formula	symmetry	system	method	remark	result
NiCu3	I4/mmm, no. 139	(100) slab, 8.9 Å film	MEAM (force field)	-	E_surf 1.46 J/m²
YSc4N5	C2/m, no. 12	neutral V_Sc center (site 2 of 2), 30-atom cell	LDA	doubtful: the moment doesn't fit the electron count, so bands are partly filled on this k-mesh	total spin moment per cell 1.154 μ_B; max. atomic spin moment m_s 0.237 μ_B